DFT results

## diamond cubic Si (Fd-3m), Al on Si's site next to interstitial O, charge 0, spin 1/2, about Cs symmetry, nucleus: Si with 4 Si at 2.31 to 2.36 Å, 2.31 Å from the atom with the most spin
PBEsol on HSE06 geometries results
remark: this charge is never the stable one; probably depends on the cell's size; sensitive to the k-mesh
net spin on the atom (in its Voronoi cell): 0.025 electrons

## alpha-quartz SiO2, Sn–C complex (SnSi–CO), charge +1, spin 1/2, about C1 symmetry, nucleus: Si with 4 O at 1.59 to 1.70 Å, 2.93 Å from the atom with the most spin
r2SCAN on HSE06 geometries results
remark: this charge is never the stable one
net spin on the atom (in its Voronoi cell): 0.008 electrons